Simulation summary

Formula & Symmetry & Functional & Remark & Result \\
\hline
CoSi & P213 & PBEsol + defect scattering theory & not checked against measurements; only the initial slope, as a whole at.% may add far less & off-stoichiometry residual resistivity coefficient per at.% Si excess, for Si-rich material with V_Co vacancies at low defect concentration 246 uOhm cm \\
ZrSi (zirconium monosilicide) & #63 & PBEsol + defect scattering theory & not checked against measurements; this defect holds the excess only below a site fraction of about 3e-15 at 400 °C & off-stoichiometry residual resistivity coefficient per at.% Si excess, for Si-rich material with V_Zr vacancies at low defect concentration 105 uOhm cm \\
ScSi & Cmcm & RPBE + defect scattering theory & not checked against measurements; this defect holds the excess only below a site fraction of about 5e-10 at 400 °C & off-stoichiometry residual resistivity coefficient per at.% Si excess, for Si-rich material with V_Sc vacancies at low defect concentration 81.8 uOhm cm \\
LuSi (lutetium monosilicide) & #63 & PBEsol + defect scattering theory & not checked against measurements; this defect holds the excess only below a site fraction of about 2e-15 at 400 °C & off-stoichiometry residual resistivity coefficient per at.% Si excess, for Si-rich material with V_Lu vacancies at low defect concentration 83.8 uOhm cm \\